Task: estimate the r2SCAN+rVV10 result for MoCl5 adsorbed on a full inhibitor layer of aniline (bound by aniline → C6H6N* + ½ H2; 4.0 per nm²), less one molecule per cell, on ruthenium (0001) surface with an ordered (2×2) oxygen adlayer in hcp hollows at 1/4 monolayer coverage (1.76 nm² supercell).
Answer: shortest distance from the molecule's Cl to the surface's Ru 2.40 Å, shortest distance from the molecule's Mo to the surface's O 2.10 Å, height of the precursor's Mo above the undisturbed layer's top heavy atom -2.5 Å and net Bader charge of the adsorbed molecule -1.00 e